Computed values

PBE0-D3(BJ)//ωB97X-D3(BJ) run on gas-phase dissociation BH2Et → BH2 + C2H5 (remark: not checked against measurements) finished: bond dissociation energy at 0 K = 4.23 eV
r2SCAN-D4//ωB97X-D3(BJ) run on gas-phase dissociation CHF=CH → CHF + CH, parent molecule: 2-fluorovinyl radical (remark: not checked against measurements) finished: bond dissociation energy at 0 K = 6.77 eV
PBE0-D3(BJ)//ωB97X-D3(BJ) run on splitting of a free CHFClI molecule into neutral CFClI and H fragments (remark: not checked against measurements) finished: bond dissociation energy at 0 K = 3.87 eV
ωB97M-V//ωB97X-D3(BJ) run on gas-phase dissociation (SiH2O)3 → H5O3Si3 (SMILES O1[SiH]O[SiH2]O[SiH2]1) + H, parent molecule: cyclotrisiloxane (remark: not checked against measurements) finished: bond dissociation energy at 0 K = 4.05 eV
CCSD(T)//ωB97X-D3(BJ) run on splitting of a free CFBrI2 molecule into neutral CFBrI and I fragments (remark: not checked against measurements) finished: bond dissociation energy at 0 K = 1.82 eV
B2GP-PLYP-D3(BJ)//ωB97X-D3(BJ) run on the gas-phase dissociation Ru(EtCp)Et(CO)2 → RuEt(CO)2 + EtCp (remark: not checked against measurements) finished: bond dissociation energy at 0 K = 4.17 eV
B2GP-PLYP-D3(BJ)//ωB97X-D3(BJ) run on the gas-phase dissociation GeH3(OtBu) → GeH2(OtBu) + H (remark: not checked against measurements) finished: bond dissociation energy at 0 K = 3.43 eV
PBE0-D3(BJ)//ωB97X-D3(BJ) run on removal of SiH3O from gaseous ZrCl3(OSiH3) to leave ZrCl3 (remark: not checked against measurements) finished: bond dissociation energy at 0 K = 5.54 eV
ωB97M-V//ωB97X-D3(BJ) run on removal of NCO from gaseous Si(NCO)4 to leave Si(NCO)3 (remark: not checked against measurements) finished: bond dissociation energy at 0 K = 5.38 eV
r2SCAN-D4//ωB97X-D3(BJ) run on gas-phase dissociation GaH2(OSiMe3) → GaH2 + OSiMe3 (remark: not checked against measurements) finished: bond dissociation energy at 0 K = 4.55 eV
B2GP-PLYP-D3(BJ)//ωB97X-D3(BJ) run on gas-phase dissociation Ru(EtCp)Me → RuMe + EtCp (remark: not checked against measurements) finished: bond dissociation energy at 0 K = 4.24 eV
B2GP-PLYP-D3(BJ)//ωB97X-D3(BJ) run on gas-phase dissociation TiCl3(NEt2) → TiCl3 + NEt2 (remark: not checked against measurements) finished: bond dissociation energy at 0 K = 3.44 eV
B2GP-PLYP-D3(BJ)//ωB97X-D3(BJ) run on removal of OH from gaseous HfF(OH)2 to leave HfF(OH) (remark: not checked against measurements) finished: bond dissociation energy at 0 K = 5.49 eV
r2SCAN-D4//ωB97X-D3(BJ) run on splitting of a free Ti(O)H molecule into neutral TiO and H fragments (remark: not checked against measurements) finished: bond dissociation energy at 0 K = 2.38 eV
B2GP-PLYP-D3(BJ)//ωB97X-D3(BJ) run on gas-phase dissociation BCl(OEt) → B(OEt) + Cl (remark: not checked against measurements) finished: bond dissociation energy at 0 K = 3.18 eV
B2GP-PLYP-D3(BJ)//ωB97X-D3(BJ) run on splitting of a free SiFCl molecule into neutral SiCl and F fragments (remark: not checked against measurements) finished: bond dissociation energy at 0 K = 6.28 eV
B2GP-PLYP-D3(BJ)//ωB97X-D3(BJ) run on gas-phase dissociation Si(NMe2)(OEt) → Si(NMe2) + OEt (remark: not checked against measurements; a structure keeps a stray imaginary mode) finished: bond dissociation energy at 0 K = 4.56 eV
r2SCAN-D4//ωB97X-D3(BJ) run on gas-phase dissociation GaMe3(PH3) → GaMe2(PH3) + CH3 (remark: not checked against measurements) finished: bond dissociation energy at 0 K = 2.91 eV
B2GP-PLYP-D3(BJ)//ωB97X-D3(BJ) run on the gas-phase dissociation SiHClI2 → SiHClI + I (remark: not checked against measurements) finished: bond dissociation energy at 0 K = 3.03 eV
CCSD(T)//ωB97X-D3(BJ) run on splitting of a free IrO2I molecule into neutral IrO2 and I fragments (remark: not checked against measurements; some of this molecule's thresholds have a large triples correction) finished: bond dissociation energy at 0 K = 2.56 eV
ωB97M-V//ωB97X-D3(BJ) run on Nb–F bond in gas-phase NbF (remark: not checked against measurements) finished: bond dissociation energy at 0 K = 5.88 eV
B2GP-PLYP-D3(BJ)//ωB97X-D3(BJ) run on gas-phase dissociation TaO(OMe)3 → TaO(OMe)2 + OCH3 (remark: not checked against measurements) finished: bond dissociation energy at 0 K = 5.05 eV
r2SCAN-D4//ωB97X-D3(BJ) run on Ta–O bond in gas-phase TaO (remark: not checked against measurements; includes a large, rough spin-orbit shift; an atom's spin-orbit lowering may be too small) finished: bond dissociation energy at 0 K = 8.15 eV
r2SCAN-D4//ωB97X-D3(BJ) run on splitting of a free NiOCl molecule into neutral NiO and Cl fragments (remark: not checked against measurements) finished: bond dissociation energy at 0 K = 3.77 eV